a single Ta adatom on bare GaN(10-10) (unreacted with the surface) was studied in r2SCAN+rVV10 (remark: this method missed its lab check), where its energy required to remove the adatom from the surface to vacuum as a free atom equals 6.12 eV. Within r2SCAN+rVV10, a single W adatom on bare wurtzite ZnO(10-10) (unreacted with the surface) (remark: this method missed its lab check; rests on an intact structure that is metastable against reacting with the surface) is found to have an energy required to remove the adatom from the surface to vacuum as a free atom of 2.73 eV. an isolated Rh adatom on O-covered Mo(110) (0.5 ML O in threefold hollows, 2×1 structure) (incl. any reaction with the surface) was studied in PBEsol (remark: the same calculation in r2SCAN+rVV10 missed its lab check; it reacts with the surface, and a lower structure may well be missing), where its energy required to remove the adatom from the surface to vacuum as a free atom equals 5.61 eV. Within PBEsol, a single Ta atom on pristine α-Al2O3(0001) (unreacted with the surface) (remark: the same calculation in r2SCAN+rVV10 missed its lab check) is found to have an energy required to remove the adatom from the surface to vacuum as a free atom of 4.06 eV. Within PBEsol, a single Cu atom adsorbed on W(110) (unreacted with the surface) (remark: the same calculation in r2SCAN+rVV10 missed its lab check) is found to have an energy required to remove the adatom from the surface to vacuum as a free atom of 3.88 eV. a single Al atom adsorbed on bare Si(100) in the p(2×2) asymmetric-dimer reconstruction (unreacted with the surface) was studied in PBEsol (remark: the same calculation in r2SCAN+rVV10 missed its lab check), where its energy required to remove the adatom from the surface to vacuum as a free atom equals 3.36 eV. an isolated Pt adatom on H-covered Ru(0001) (1 ML H, fcc sites) (incl. any reaction with the surface) was studied in RPBE (remark: the same calculation in r2SCAN+rVV10 missed its lab check; it reacts with the surface, and a lower structure may well be missing), where its energy required to remove the adatom from the surface to vacuum as a free atom equals 3.76 eV. a single Ta adatom on α-cristobalite SiO2(101) with 4.9 single silanols per nm² (unreacted with the surface) was studied in HSE06+D3(BJ)//r2SCAN+rVV10 (remark: the same calculation in r2SCAN+rVV10 missed its lab check; rests on an intact structure that is metastable against reacting with the surface), where its energy required to remove the adatom from the surface to vacuum as a free atom equals 1.15 eV. a single Pd adatom on unpassivated Ti-terminated TiN(111) (unreacted with the surface) was studied in PBEsol (remark: the same calculation in r2SCAN+rVV10 missed its lab check; the program warned about an electronic state; the slab's magnetism may be an artefact), where its energy required to remove the adatom from the surface to vacuum as a free atom equals 5.03 eV. a single Ru adatom on bare Si0.5Ge0.5(100), with buckled dimers (p(2×2)) (incl. any reaction with the surface) was studied in r2SCAN+rVV10 (remark: this method missed its lab check; it reacts with the surface, and a lower structure may well be missing), where its energy required to remove the adatom from the surface to vacuum as a free atom equals 4.83 eV. Within PBEsol, a single Ir adatom on monolayer h-BN (unreacted with the surface) (remark: the same calculation in r2SCAN+rVV10 missed its lab check) is found to have an energy required to remove the adatom from the surface to vacuum as a free atom of 1.63 eV. Within PBEsol, a single Ru atom adsorbed on Cu(111) (unreacted with the surface) (remark: the same calculation in r2SCAN+rVV10 missed its lab check) is found to have an energy required to remove the adatom from the surface to vacuum as a free atom of 3.87 eV. a single W adatom on bare θ-TaN(0001), ending in Ta (unreacted with the surface) was studied in r2SCAN+rVV10 (remark: this method missed its lab check; the program warned about an electronic state; the slab's magnetism may be an artefact), where its energy required to remove the adatom from the surface to vacuum as a free atom equals 6.48 eV. Within PBEsol, a single Al adatom on bare Ge(100), with buckled dimers (p(2×2)) (unreacted with the surface) (remark: the same calculation in r2SCAN+rVV10 missed its lab check) is found to have an energy required to remove the adatom from the surface to vacuum as a free atom of 3.00 eV. a single Bi adatom on bare monoclinic HfO2(-111) (unreacted with the surface) was studied in rev-vdW-DF2 (remark: the same calculation in r2SCAN+rVV10 missed its lab check), where its energy required to remove the adatom from the surface to vacuum as a free atom equals 1.07 eV. a single Mo atom on pristine α-MoO3(010) (unreacted with the surface) was studied in HSE06+D3(BJ)//r2SCAN+rVV10 (remark: the same calculation in r2SCAN+rVV10 missed its lab check; the program warned about an electronic state), where its energy required to remove the adatom from the surface to vacuum as a free atom equals 4.66 eV.